Calculated properties

## rhombohedral Sn<sub>3</sub>Pb<sub>4</sub>S<sub>7</sub> (R3m)
AM05 results
remark: doubtful: it includes the strain energy of another functional's geometry
enthalpy of formation: -0.44 eV/atom

## monoclinic Al<sub>4</sub>Ga<sub>3</sub>InAs<sub>8</sub> (C2)
HSE06 results
enthalpy of formation: -0.53 eV/atom